Computed values

With optB86b-vdW, we obtain for ScAl2B6 (space group P6/mmm) a formation enthalpy of -0.35 eV/atom. Calculations on ScIrGa2 (space group Cmcm) with vdW-DF2 (remark: doubtful: it relaxed to a cell whose proportions differ from the given one's by over 8%) yield a formation enthalpy of -0.60 eV/atom.